Simulation summary

When the Mg-Ni-In compound Mg2NiIn8 in P4/mmm is calculated with r²SCAN, the magnetization M is 0.00 μB/atom. We ran r2SCAN+rVV10 on LaHfTaO6 (lanthanum hafnium tantalum oxide) in Pna21 and found that its magnetization M is 0.00 μB/atom.